First-principles data

the reaction CH2NH2* → CHNH2* + H* on Mo(111) | harmonic transition-state theory on rev-vdW-DF2 (remark: this method missed its lab check on barriers) | log10 kf(200 °C) in s⁻¹ 7.5 | log10 kf(300 °C) in s⁻¹ 8.5 | log10 kf(400 °C) in s⁻¹ 9.2 | log10(k_rev/s⁻¹) at 300 °C, per site at unit coverages 7.2
aqueous oxidation of the Si-Si bond of SiH3-SiH3 (a cluster model of silicon) by H2O2 with HF, 3 extra explicit H2O, preassociated etchant at 1 mol/L, concerted oxidation | ωB97M-V/SMD//B3LYP-D4 (remark: this method missed its lab check) | ΔG‡ component at 25 °C from the electronic energy in vacuum 111.6 kJ/mol | continuum solvation contribution to the Gibbs energy of activation at 25 °C -21.7 kJ/mol | ΔZPE term of the free-energy barrier ΔG‡ at 25 °C -3.5 kJ/mol | ΔH‡_thermal (25 °C, excl. ZPE) -0.4 kJ/mol | entropic contribution (−TΔS‡) to the Gibbs free energy of activation at 25 °C 47.3 kJ/mol
gas-phase silylation reaction WF₆ + SiHCl₃ → W(SiCl₃)F₅ + HF | transition-state theory with Eckart tunneling on PBE0-D3(BJ)//ωB97X-D3(BJ) (remark: not checked against measurements) | log10 k_HPL at 100 °C (k in cm³/molecule/s) -44.7 | log10 k_HPL at 200 °C (k in cm³/molecule/s) -38.3 | log10 k_HPL at 300 °C (k in cm³/molecule/s) -34.1 | log10 k_HPL at 400 °C (k in cm³/molecule/s) -31.1
a-GaZnO (Ga:Zn = 1:5), H atom (neighbours Zn at 1.56 Å (which has 3 O), Zn at 1.74 Å (3 O); nearest O at 2.72 and 2.85 Å) at an O vacancy holding one H (charge -1; as H on metal; the missing O was bonded to 4 Zn; nearest metals Zn at 1.7 Å, Zn at 2.1 Å, Zn at 2.2 Å, Zn at 2.7 Å and Ga at 3.1 Å) | HSE06 on r2SCAN geometries (remark: such values missed their lab check, which had only other elements; a learned potential made the glass; it may ionize in a larger cell; metals trap two of the electrons, and in HSE06 such forms are almost never as stable as charge +1) | ²H NMR quadrupolar coupling parameter C_Q 0.071 MHz | quadrupole asymmetry parameter η 0.41
a-InZnO (In:Zn = 1:1), Zn atom (bonded to 4 O at 1.95 to 2.04 Å) (the higher in coupling of 2 such), defect-free, melt-quenched sample 1 | r2SCAN (remark: such values missed their lab check; a learned potential made the glass) | electric quadrupole interaction constant C_Q(⁶⁷Zn) 25.4 MHz | quadrupole asymmetry parameter η 0.34
amorphous InGaZnO_x (In/Ga/Zn molar ratio 1/3/2), O atom (bonded to 1 In, 1 Ga and 1 Zn at 1.86 to 2.32 Å), defect-free, melt-quenched sample 2 | HSE06 on r2SCAN geometries (remark: such values missed their lab check; a learned potential made the glass) | nuclear quadrupole coupling constant C_Q of ¹⁷O -2.64 MHz
3C-SiC (F4̄3m), Ptᵢ center | DD-RSH-CAM (remark: a lower state may be missing; this method missed its lab check on levels) | photoluminescence linewidth at 300 K for recombination of a valence-band hole with the defect in charge state 0 0.38 eV
clean (111) surface of copper, reaction AlHMe2 → AlHMe* + Me* (AlHMe2 = hydridodimethylaluminium), 0.88 nm² supercell | r2SCAN+rVV10 | Bader charge on the reacting Al atom in the transition state 2.06 e | Bader charge on the reacting C atom in the transition state -0.38 e
free pair of neutral cobalt and barium atoms, lowest electronic state found, relative to the separated-atom limit | scalar-relativistic PBE0 (remark: not checked against measurements) | interaction energy at a separation of 0.3 Å 9130.5 eV | interaction energy at a separation of 0.35 Å 6129.4 eV | interaction energy at a separation of 0.4 Å 4298.4 eV | interaction energy at a separation of 0.45 Å 3041.6 eV | interaction energy at a separation of 0.5 Å 2165.7 eV | interaction energy at a separation of 0.6 Å 1174.2 eV
the gas-phase reaction ZrMe4 → ZrMe3 + Me | ωB97M-V//PBE0-D3(BJ) (remark: not checked against measurements) | bond strength as the dissociation enthalpy at T = 298 K 316.1 kJ/mol | ΔG (298 K, 1 bar) 270 kJ/mol | ΔG (500 K, 1 bar) 236 kJ/mol | ΔG (700 K, 1 bar) 202 kJ/mol
substitutional Al at the Ni site 0.7 Å below the Si-terminated NiSi₂(111) surface | BEEF-vdW on rescaled rev-vdW-DF2 geometries (remark: the same calculation in rev-vdW-DF2 missed its lab check on pure metals) | formation energy of substitutional Al on the Ni site, referenced to solid Al and ferromagnetic solid Ni 1.89 eV
Al(N(CH₃)₂)3* + Ta(CH₃)₃Cl₂* → Al(N(CH₃)₂)3Cl* + Ta(CH₃)₃Cl* on the Al-terminated Al₃Ta(110) surface | rev-vdW-DF2 (remark: this method puts whole depositions too far uphill; an adsorbed state has a lower form, perhaps behind a barrier) | energy change of the surface reaction, each species adsorbed on its own -1.53 eV
methylated a-SiO₂ (SiOCH model) with 2.8 Si-CH₃ and 1.4 OH per nm², reaction [C4H10O3P]* + Ru(tmm)(CO)3 → [C4H10O3P]Ru(tmm)(CO)2* + CO (Ru(tmm)(CO)3 = tricarbonyl(trimethylenemethane)ruthenium) at a full inhibitor layer of butylphosphonic acid (bound by BuPO3H2 + OH* → PC4H10O3* + H2O; 0.7 per nm²), 1.45 nm² supercell | r2SCAN+rVV10 (remark: not checked against measurements; one patch of a glass that a learned potential made; the slab may have a lower form) | reaction energy from the separated reactants to the adsorbed products 1.05 eV | reaction energy between isolated reactants and isolated products 1.11 eV
SiGe (F-43m) with P on 3.12% of the Si sites (7.3×10²⁰ cm⁻³), ordered alloy, periodic array of neutral dopants, at the undoped r2SCAN lattice, site symmetry -43m | r2SCAN (remark: not checked against measurements) | mean NN distance dNN of P 2.417 Å | shift of P away from its nominal lattice site 0.00 Å | ⟨dNN⟩ of the replaced atom in the pure host 2.402 Å
a-Si₃N₄ with an areal density of 4.3 per nm² for NH₂ and 4.3 per nm² for NH, H2O adsorbed on a full inhibitor layer of benzotriazole (bound by benzotriazole + NH2* → C6H4N3* + NH3; 3.4 per nm²), lateral cell area 1.16 nm², under 10 Pa of gas | transition-state theory on optB88-vdW//r2SCAN+rVV10 (remark: r2SCAN+rVV10 missed its lab check on layers' densities and losses; one patch of a glass that a learned potential made; the slab has a lower form) | common logarithm of the fraction of sites occupied by the intact molecule at equilibrium at 250 °C, disregarding reactions -5.8
one Na atom on an ideal, vacancy-free InSe ML membrane (freestanding) | RPBE on r2SCAN+rVV10 geometries (remark: not checked against measurements) | penetration barrier through the sheet from the landing site 2.43 eV